Calculated properties

When Al2BaO6Pb (No. 148) is calculated with vdW-DF2, the m_e* is 0.47 m0.
When ordered AlSb0.8As0.2 (No. 166) is calculated with HSE06, the formation energy from the elements is 0.0 eV atom⁻¹.
We ran PBEsol on ordered Al0.5Ga1.5O3 (No. 146) and found that its m_e* is 0.27 m0.
When CrMnW2 (No. 225) is calculated with HSE06 (remark: doubtful: a missing or small moment may come from starting with too little spin, or none), the DOS within ~0.2 eV of E_F is 0.438 states/eV per atom, the mean Fermi velocity ⟨v_F⟩ is 4.610 10⁵ m/s, the VRH shear modulus G is 159.9 GPa, the VRH Young's modulus is 410.0 GPa, the elastic tensor component C11 is 532.2 GPa and the elastic tensor component C12 is 203.6 GPa.
When CoPd2Sb8 (No. 2) is calculated with r²SCAN, the mean atomic volume is 24 Å³/atom.
We ran PET-MAD-S 1.6+D3(BJ) (machine-learned potential) on ordered Mg0.25Zn0.75Se (No. 215) and found that its lowest optical phonon frequency at Γ (imaginary shown as negative) is 72.54 1/cm.
We ran LDA on Al3BPSb3 (No. 160) and found that its mean atomic volume is 24 Å³/atom.
When MnSiTe4Tl2 (No. 121) is calculated with HISS, the theoretical energy gap is 1.2 eV.
We ran r²SCAN on Nb5Pd2 (No. 139) and found that its bulk modulus B_0 is 186 GPa.
When Co3Mo3Ru2 (No. 25) is calculated with HSE06, the net magnetization is 0.8 Bohr magnetons per atom.
When Cl5CuLi4 (No. 160) is calculated with PBEsol, the formation energy from the elements is -1.6 eV atom⁻¹.
When GaInSTe (No. 160) (Cm order with 100% unlike pairs) is calculated with r2SCAN+D3(BJ), the total energy with respect to the Pm configuration with 100% unlike-atom pairs is -21.16 meV per atom.
When AsBiCd2Rb2 (No. 99) is calculated with PBEsol, the elastic tensor component C44 is 9.04 GPa, the Poisson's ratio ν_H in the Hill approximation is 0.263, the polycrystalline longitudinal sound velocity is 2.556 km s⁻¹, the speed of sound (shear waves, polycrystal) is 1.449 km s⁻¹ and the elastic Debye temperature θ_D is 151.3 K.
When AgCoCuNi (No. 25) is calculated with HSE12s, the net magnetization is 0.9 Bohr magnetons per atom.
We ran HISS+SOC on yttrium platinum borocarbide (YPt2B2C) (No. 139) (-1% uniaxial strain along [001]) and found that its theoretical energy gap is 0.0 eV. Measurements on unstrained YPt2B2C (LuNi2B2C type, I4/mmm) find a band gap of 0 eV (a metal, no gap).
We ran N12-SX on CdCl6Mg2 (No. 12) and found that its theoretical energy gap is 5.6 eV.
We ran HSE06 on GeLi9Mg2O3 (No. 164) (remark: doubtful: it includes the strain energy of another functional's geometry) and found that its formation energy from the elements is -1.0 eV atom⁻¹.
We ran PET-OMat-S (machine-learned potential) on AlCoRh (No. 156) and found that its mean atomic volume is 13 Å³/atom.
When MoNbS8Ti2 (No. 25) (+2% uniaxial strain along [100]) is calculated with HSE06, the DOS within ~0.4 eV of E_F is 0.165 states/eV per atom.
We ran LDA on Ba2S5Zr2 (No. 123) (remark: without LO-TO splitting) and found that its highest optical phonon frequency at Γ is 457 1/cm.
When Hf3CdC (Cmcm) is calculated with PET-OMat-S (machine-learned potential), the lowest optical phonon frequency at Γ (imaginary shown as negative) is 70.71 1/cm.
We ran BLYP on MgMn3SSeTe2 (No. 8) and found that its maximum atom-resolved spin moment is 4.691 μ_B.
When Cd2HgS4Zn (No. 6) (+1.5% biaxial strain in the (001) plane) is calculated with GLLB-SC, the m_e* is 0.14 m0.
When RhPt2Cu4Ni (I4/mmm) is calculated with LDA, the DOS within ~0.2 eV of E_F is 1.391 states/eV per atom.